CaSO4 (I41/a), neutral S vacancy, 24-atom cell
functional: r²SCAN
net spin magnetisation per cell: 2 Bohr magnetons
maximum site-projected spin moment: 0.426 Bohr magnetons

ordered MgS0.25Te0.75 (Pmn2_1, #31), Sb(S) defect, 1/4 substitution
functional: r²SCAN
net spin magnetisation per cell: 1 Bohr magnetons
maximum site-projected spin moment: 0.352 Bohr magnetons